Calculated properties

r2SCAN predicts that Mg3Sc2TaN6 (space group C2/m, monoclinic) has a real part of the dielectric function at 633 nm of 4.5 and an imaginary part of the dielectric constant at a wavelength of 633 nm of 1.3.
r2SCAN predicts that V4W5 (space group C2/m, monoclinic) has a real part of the dielectric function at 633 nm of -1.6 and an imaginary part of the dielectric constant at a wavelength of 633 nm of 25.
r2SCAN gives Sc3Al (space group Immm, orthorhombic) a real part of the dielectric function at 633 nm of 1.9 and an imaginary part of the dielectric constant at a wavelength of 633 nm of 21.
r2SCAN gives Lu2PtSi (space group Amm2, orthorhombic) a real part of the dielectric function at 633 nm of 2.0 and an imaginary part of the dielectric constant at a wavelength of 633 nm of 20.
r2SCAN predicts that Nb10Ga3Sn3 (space group Fmm2, orthorhombic) has a real part of the dielectric function at 633 nm of 3.2 and an imaginary part of the dielectric constant at a wavelength of 633 nm of 23.
r2SCAN predicts that LaCuZn3 (space group Cmcm) has a real part of the dielectric function at 633 nm of -9.7 and an imaginary part of the dielectric constant at a wavelength of 633 nm of 16.
r2SCAN predicts that Ba6Au5P (space group Immm, orthorhombic) has a real part of the dielectric function at 633 nm of -2.0 and an imaginary part of the dielectric constant at a wavelength of 633 nm of 9.5.
r2SCAN gives TbPdTl (space group P-62m) a real part of the dielectric function at 633 nm of 4.4 and an imaginary part of the dielectric constant at a wavelength of 633 nm of 19.